Within GGA-PBEsol, cubic carbon (#227) (in biaxial tension in (110), equal strains in the plane, free along its normal) is found to have an average in-plane true stress at 12% biaxial strain of 87.5 GPa, an average in-plane true stress at 14% biaxial strain of 91.9 GPa, an average in-plane true stress at 16% biaxial strain of 93.7 GPa, an average in-plane true stress at 18% biaxial strain of 93.2 GPa and an average in-plane true stress at 20% biaxial strain of 88.5 GPa.
Ge (Fd-3m) (in biaxial tension in (111), equal strains in the plane, free along its normal) was studied in r2SCAN meta-GGA, where its average in-plane true stress at 0.8% biaxial strain equals 1.36 GPa, its average in-plane true stress at 2% biaxial strain equals 3.21 GPa, its average in-plane true stress at 4% biaxial strain equals 5.79 GPa, its average in-plane true stress at 6% biaxial strain equals 7.75 GPa, its average in-plane true stress at 8% biaxial strain equals 9.33 GPa and its average in-plane true stress at 10% biaxial strain equals 10.6 GPa.
Within GGA-PBEsol, rhombohedral aluminum(III) oxide (#167) (corundum-type structure, in biaxial tension in (0001), equal strains in the plane, free along its normal) is found to have an average in-plane true stress at 12% biaxial strain of 44.6 GPa and an average in-plane true stress at 14% biaxial strain of 48.2 GPa.
Within GGA-PBEsol, hexagonal tantalum(III) nitride (#187) (WC-type structure, in biaxial tension in (0001), equal strains in the plane, free along its normal) is found to have an average in-plane true stress at 12% biaxial strain of 59.8 GPa and an average in-plane true stress at 14% biaxial strain of 63.7 GPa.